| Crystal | Symmetry | Case | experimental value | Method | Work function [eV] |
|---|---|---|---|---|---|
| dhcp La | P63/mmc | (10-12) surface | La (A3 (hexagonal), P63/mmc): work function 3.3 eV (thermionic emission) | DFT (PBE) | 2.92 |